- m-ZrO2, Mn replacing Zr, charge 0, spin 3/2, about C1 symmetry, nucleus: Zr with 7 O at 2.04 to 2.26 Å, 3.12 Å from the atom with the most spin: PBEsol on HSE06 geometries (remark: hardly checked against measurements for such a metal; the isotropic part is numerically unsure by about 3 MHz; the isotropic part lacks core polarization) isotropic ⁹¹Zr hyperfine coupling a -6.90 MHz
- ZrHfO4 (Pc), W replacing Hf neighboring an O vacancy, polar orthorhombic phase, Hf and Zr in alternate (001) planes, charge -1, spin 1/2, on the O site with 1 Hf and 2 Zr at a mean 2.11 Å, about C1 symmetry, nucleus: Zr with 7 O at 2.03 to 2.32 Å, 3.44 Å from the atom with the most spin: HSE (remark: hardly checked against measurements for such a metal; this charge is never the stable one; the ground state is unsure; the isotropic part is numerically unsure by about 3 MHz; the isotropic part lacks core polarization) isotropic ⁹¹Zr hyperfine coupling a -7.21 MHz